DFT results

Compound  System  Method  Remark  ¹⁷O quadrupole coupling C_Q (eQV_zz/h) [MHz]
amorphous InGaZnO4 (cooled at 270 K/ps)  O atom (bonded to 2 In and 2 Ga; 2.64 Å from the defect) at an O vacancy (charge 0; the missing O was bonded to 2 In and 1 Ga; nearest metals In at 1.7 Å, In at 2.1 Å, Ga at 2.4 Å, Ga at 3.1 Å and Ga at 3.4 Å)  HSE06 on r2SCAN geometries  such values missed their lab check; a learned potential made the glass; the structure isn't a minimum in HSE06  -2.63